Si-H oxidation in Si(SiH3)2(OH)-H by H2O2 with HCl in water (Si cluster model) (1 mol dm⁻³ preassociated etchant, 3 further water molecules treated explicitly, oxidation in more than one elementary step) was studied in LC-ωPBE-D3(BJ)/SMD//B3LYP-D4 (remark: this method missed its lab check; the change with temperature is unreliable), where its log10 k (Eyring, per bond, k in s⁻¹, 80 °C, 1 M preassociated etchant) equals -6.1. Within RPBE on rescaled r²SCAN geometries, a free-standing 1.85 nm thick (111) film of TiAl in P4/mmm (indices of the four-atom cell, 8 atomic layers, 300 K, current along [1-10]) (remark: not checked against measurements; a lower magnetic state may have been missed; functionals differ widely on its moments) is found to have a conductance per unit width in the ballistic limit (Fermi energy shifted by -0.2 eV) of 14.3 G₀/nm, a conductance per unit width in the ballistic limit (Fermi energy shifted by -0.1 eV) of 14.1 G₀/nm, a conductance per unit width in the ballistic limit (Fermi energy shifted by +0.1 eV) of 11.5 G₀/nm and a conductance per unit width in the ballistic limit (Fermi energy shifted by +0.2 eV) of 11.9 G₀/nm. the aqueous oxidation of the Si-B bond of Si(OH)3-BH3⁻ (a cluster model of boron-doped silicon) by H2O2 (3 additional explicit water molecules, 1 M etchant, stepwise oxidation, alternative to the lowest pathway found) was studied in r²SCAN-D4/SMD//B3LYP-D4 (remark: this method missed its lab check), where its maximum Gibbs energy rise from the reactants or any minimum to a later transition state at 25 °C equals 99.6 kJ mol⁻¹. C at the O position complexed with interstitial Cu in monoclinic HfO2 in P21/c (charge 0, spin 1/2, on the O site with 4 Hf at a mean 2.20 Å, about C1 symmetry, nucleus: O with 4 Hf at 2.11 to 2.27 Å, 2.73 Å from the atom with the most spin) was studied in r²SCAN on HSE06 geometries, where its oxygen-17 quadrupole coupling constant (QCC) equals 0.74 MHz and its N↑ − N↓ in the atom's Voronoi cell equals 0.018 electrons. the gas-phase reaction Ir[MeC(NMe)2](CO)2 + H → Ir(CH3NC(CH3)NCH2)(CO)2 + H2 (Me-amd: N,N'-dimethylacetamidinate) was studied in PBE0-D3(BJ)//ωB97X-D3(BJ) (remark: the same calculation in ωB97M-V missed its lab check on transition metals' reaction enthalpies), where its Δ_rH(298 K) equals -61.9 kJ mol⁻¹. An F atom (bonded to Mo; one of 6 alike) of intact adsorbed MoF6 on a-SiO2 capped with 2.1 trimethylsiloxy and 2.1 OH groups per nm² (at a coverage of 0.69/nm²) was studied in r²SCAN ΔSCF on r²SCAN+rVV10 geometries (remark: its lab check passed, but had no case like this; one small patch, and a learned potential made the glass; the surface is metastable, as it has a lower form; at best metastable, as a reacted form is lower; less sure, as electrons probably drifted into a level that the hole pulls down), where its E_B(F 1s) (adsorbate-free surface E_vac = 0, calibrated to one experimental line) equals 690.89 eV. Within LAK on r²SCAN geometries, an O atom (bonded to 3 In and 1 Zn; 2.82 Å from the defect) at an O vacancy with one H 4.1 Å away (charge +1; as H on metal; the missing O was bonded to 4 In; the metals nearest to the vacant site are In at 2.2 Å, In at 2.3 Å, In at 2.5 Å, In at 2.7 Å and Zn at 2.9 Å) in amorphous In-Zn-O with In:Zn = 5:1 (remark: such values missed their lab check; a learned potential made the glass; the sign means little, as η is near 1) is found to have a ¹⁷O QCC (C_Q) of -1.80 MHz. The reaction O-H* + SiCl4 → O-SiCl3* + HCl (first ligand exchange) on 2×1-reconstructed Ge(100) with OH and H sharing each dimer and no alternation of the OH side along the row (1.28 nm² surface cell) was studied in HSE06-D3(BJ)//r²SCAN+rVV10 (remark: r2SCAN+rVV10 missed its lab check on barriers), where its energy barrier measured from the adsorbed state equals 0.33 eV, its saddle-point energy relative to the separated reactants equals -0.27 eV, its reverse activation energy from the adsorbed products equals 0.82 eV and its overall activation energy, largest rise from any state to a later one, with desorption included equals 0.38 eV. Within DFT (PBEsol), N diffusion along the coincidence interface of Rh(111) with N-terminated TiN(111) (16:13 coincidence cell, rotation angle 13.9°, TiN strained by -0.4% and -0.4%) (remark: the same calculation in r2SCAN missed its lab check; an idealized interface) is found to have a Q = E_f + E_m along [-101] (E_f = 0 if no defect must form) of 1.24 eV, a Q = E_f + E_m along [1-21] (E_f = 0 if no defect must form) of 1.24 eV, an activation energy in the easiest direction minus the bulk value of -0.15 eV and a Q_gb − Q_v + E_seg (minimum over directions, E_seg < 0 for segregation) of -0.39 eV. the overall reaction RuF5(g) + (5/6) Al(CH3)3(g) → Ru(s) + (5/6) AlF3(g) + (5/2) CH3F(g) was studied in ωB97M-V with measured sublimation enthalpies (remark: this method missed its lab check), where its enthalpy of reaction at 298 K equals -7.63 eV. Within rev-vdW-DF2 on r²SCAN+rVV10 geometries, the reaction Si-O + CH3OH → Si-OCH3 + H-O of one molecule with one Si-O bond in amorphous organosilicate dielectric (SiCOH) averaging 0.33 methyl groups per silicon atom (simulated as Si30C10O55H30) (for cleavage of one 1.63 Å bond selected for a low transition-state energy, where the attacked Si has 4 O neighbors and the departing O has 2 Si neighbors, with an Si–O–Si angle of 126°) (remark: barely checked against measurements; the glass is a bond-switching model; probably about 0.2 eV too low, to judge by coupled cluster on molecules) is found to have an E(TS) − E(free molecule) − E(empty glass) of 0.28 eV and an E_act with respect to the molecule's most favorable state next to the bond of 0.86 eV. Within PBE0-D3(BJ)//ωB97X-D3(BJ), the gas-phase protolysis Ir(CH2CHCHCH2)Cp + HI → Ir(CH2CHCHCH2)I + CpH (remark: the same calculation in ωB97M-V missed its lab check on activation energies) is found to have a ΔH‡(298 K) relative to separated reactants on the singlet surface of 86.9 kJ mol⁻¹. Within PBEsol on r²SCAN+rVV10 geometries, a tetragonal BaTiO3(001) thin film (space group P4mm) with platinum (001) top and bottom electrodes shorted together (17 cation planes, terminated by TiO2, fcc Pt lattice-matched to the film, abrupt interfaces, single-domain polarization, all outermost cations at the top interface substituted by Al, upward polarization (toward the top)) (remark: the same calculation in HSE06 missed its lab check; carriers spilled into the film in r2SCAN+rVV10, so barriers and fields reflect a pinned band edge, not the interface) is found to have a φ_Bn at the interface where P points from the electrode into the film of 0.24 eV, an n-type Schottky barrier with polarisation pointing towards the interface of -0.25 eV, a hole Schottky barrier height with polarization pointing away from the interface of 1.57 eV and a hole SBH at the interface on the head side of the polarization vector of 2.06 eV. Within r²SCAN+rVV10 with HSE06 band edges, W at the Sb position in stibnite Sb2S3 in Pnma (substitutional on Wyckoff letter c (multiplicity 4), sulfur coordination number 5, mean neighbour distance 2.70 Å) is found to have a maximum stable charge state, q_max of 3 e. Within LAK ΔSCF on r²SCAN geometries, an O atom (neighbours Ga at 1.82 Å (which has 4 O), In at 2.04 Å (5 O), In at 2.19 Å (6 O)) in amorphous In-Ga-O with In:Ga = 2:1 (non-defective cell, melt-quench realization 4) (remark: not checked against measurements; a learned potential made the glass) is found to have a ΔBE(O 1s) relative to the O mean in the defect-free film of -0.37 eV. A Ga atom (bonded to 4 O; 3.85 Å from the defect) at interstitial H (charge -1; as H on metal; nearest metals Ga at 1.6 Å, Ga at 1.6 Å, Ga at 2.9 Å, Ga at 3.0 Å and Ga at 3.3 Å) in amorphous Ga-Zn-O with Ga:Zn = 5:1 was studied in LAK on r²SCAN geometries (remark: such values missed their lab check; a learned potential made the glass; usually not the lowest form at this charge), where its ⁷¹Ga quadrupolar coupling constant C_Q equals 32.6 MHz. Within HISS, O_i point defect near the interface of a-HfO2 on a-InGaZnO4 (host a-InGaZnO4, depth from interface 2: 4.5 Å, bonded neighbors: 2 O at q = +2, 1 In and 2 Zn at q = -2) (remark: one site in one model; a metastable level in HSE06; the defect moves or rebonds away from this site; not converged with the cell's size; its depth differs with its charge; the same calculation in HSE06 missed its lab check) is found to have an E_t − E_v (-1/-2), a-InGaZnO4 of 2.23 eV. An O atom (bonded to 2 In and 1 Ga; 2.61 Å from the defect) at an O vacancy (charge 0; the missing O was bonded to 1 In and 2 Ga; nearest metals Ga at 1.5 Å, In at 1.6 Å, Ga at 2.6 Å, Ga at 3.3 Å and In at 3.4 Å) in amorphous In-Ga-O with In:Ga = 1:1 was studied in HSE06 on r²SCAN geometries (remark: such values missed their lab check; a learned potential made the glass), where its ¹⁷O QCC (C_Q) equals 4.76 MHz. Ga on Si's site near the interface of amorphous SiO2 on amorphous InGaZnO4 (5.7 Å into the amorphous SiO2 from interface 1, at a site bonded to 4 O) was studied in HSE06 hybrid DFT (remark: one site in one model; involves a charge at which the stack's own anions bond to each other; this method missed its lab check), where its spacing of the (q/q−1) and (q+1/q) charge transition levels, U_eff = ε(q/q−1) − ε(q+1/q), at q = 0 equals 0.67 eV. The reaction F* + H* → HF(g) (recombinative desorption) at facing atoms of two dimer rows (Si-F and Si-H) on Si(001) 2×1 surface without co-adsorbates (2.36 nm² surface cell) was studied in RPBE//r²SCAN+rVV10 (remark: r2SCAN+rVV10 missed its lab check on barriers; a state with two lone dangling bonds may have a lower, spin-polarized form), where its energy barrier equals 2.61 eV and its reverse activation energy from the adsorbed products equals 0.60 eV. the gas-phase addition Mo((CH3)3CN)2Cl2 + HI → Mo((CH3)3CNH)((CH3)3CN)Cl2I was studied in transition-state theory with Eckart tunneling on r²SCAN-D4//ωB97X-D3(BJ) (remark: not checked against measurements; may be far slower at low pressure), where its log10 k at 100 °C (high-pressure limit, k in cm³ molecule⁻¹ s⁻¹) equals -13.0, its log10 k at 200 °C (high-pressure limit, k in cm³ molecule⁻¹ s⁻¹) equals -13.1, its log10 k at 300 °C (high-pressure limit, k in cm³ molecule⁻¹ s⁻¹) equals -13.2 and its log10 k at 400 °C (high-pressure limit, k in cm³ molecule⁻¹ s⁻¹) equals -13.2. An O atom (bonded to 3 Ga; to 1 In and 2 Ga without the defect; 3.47 Å from the defect) at interstitial H (charge +1; as a hydroxyl; nearest metals Ga at 2.3 Å, Ga at 2.7 Å, In at 2.7 Å, Ga at 2.8 Å and Ga at 2.9 Å) in amorphous In-Ga-O with In:Ga = 1:2 was studied in r2SCAN meta-GGA (remark: not checked against measurements; a learned potential made the glass; includes a lasting rearrangement of the glass; without the cell's charged background, about 0.2 eV higher per unit of positive charge; with the core hole its sign may differ), where its initial-state ΔBE(O 1s) vs. the O mean in the defect-free film equals 0.36 eV and its O 1s binding energy shift in the initial-state approximation, relative to the same atom without the defect equals 0.38 eV. La at the Al position complexed with interstitial Cu in alpha-Al2O3 in R-3c (charge +3, spin 1, about C1 symmetry, nucleus: O with 4 Al at 1.89 to 2.16 Å and 1 Cu at 1.93 Å, 1.93 Å from the atom with the most spin) was studied in r²SCAN on HSE06 geometries, where its oxygen-17 quadrupole coupling constant (QCC) equals -2.87 MHz and its N↑ − N↓ in the atom's Voronoi cell equals 0.146 electrons. 3C-SiC:Mg (F-43m, [Mg] = 3.0×10²¹ cm⁻³, 6.25% of C sites) (neutral impurities periodically arranged on sites of 3m symmetry, undoped crystal's r2SCAN cell dimensions, no spin-orbit interaction) was studied in LAK on r²SCAN geometries (remark: not checked against measurements; another form is close in energy, and other methods may prefer it), where its doping shift ΔE_v of the lowest-energy component of the split VB edge equals -0.343 eV, its spectral weight carried by the lowest component of the split valence band maximum equals 38 %, its shift caused by doping in the second lowest of the levels split from the top of the valence band equals -0.260 eV, its spectral weight carried by the second-lowest component of the split valence band maximum equals 24 %, its ΔE on doping of the third-lowest level into which the VB edge splits equals 1.578 eV and its spectral weight of the third-lowest split valence-band-edge level equals 14 %.